Compound	Space group	Case	Theory	Remark	Substitution energy [eV]
trigonal SnGe4Si	#156	Ge-site N (site 7 of 8), 1 out of 24	PBE	doubtful	2.4
monoclinic NbTaO5	#10	O-site H (site 2 of 6), 1 out of 20	r2SCAN	doubtful: it includes the strain energy of another functional's geometry	4.7
CrB-type CaSi	Cmcm	Sb substituting for Si, 1 in 16	r2SCAN	doubtful: it includes the strain energy of another functional's geometry	-0.1
tetragonal SrS2	#140	S-site P, 1 out of 16	r2SCAN	-	1.8
tetragonal In2Ni	#140	Ni-site Co, 1 out of 8	PET-OMat-S (machine-learned potential)	-	0.4
tetragonal Al6MoNb	#123	Al-site Sn (next to 8 Al and 4 Mo), 1 out of 24	PBE	-	1.5
rhombohedral Al4CuPt3	#146	Cu-site Cd, 1 out of 4	PBEsol	-	1.2
trigonal GeSi2	#164	Ge-site P, +1% (0001) biaxial strain ({111} of the parent cubic lattice), 1 out of 8 replaced	PBE	-	0.4
InAlO3	R32	Sc substituting for In, 1 in 8	PET-OMat-S (machine-learned potential)	-	-4.9
tetragonal PtBaSi3	#107	Ba-site K, 1 out of 5	PBEsol	-	2.0
orthorhombic HfAl2MgO6	#44	Mg-site Bi, 1 out of 4	WC	doubtful: it includes the strain energy of another functional's geometry	5.8
trigonal W4S5Se3	#156	S-site Cl (site 4 of 5), 1 out of 15	PET-OMat-S+D3(BJ) (machine-learned potential)	-	0.8
trigonal Ge7Si9	#156	Si-site Al (site 4 of 9), 1 out of 27	PBEsol	doubtful: it includes the strain energy of another functional's geometry	0.4
rhombohedral Zr3HfCN3	#160	N-site S (site 2 of 3), 1 out of 12	r2SCAN+rVV10	doubtful: it includes the strain energy of another functional's geometry	1.9
trigonal GeSi4C	#156	Ge-site Al, 1 out of 4	LDA	doubtful: it includes the strain energy of another functional's geometry	0.1
Zn6S5Se	P3m1	Cd substituting for Zn (site 2 of 6), 1 in 18	PBE	-	0.4